Computed values

According to r2SCAN+rVV10, monoclinic Ag3 Br8 K2 in C2/m, no. 12 has a volume of 31.9 Å³ per atom.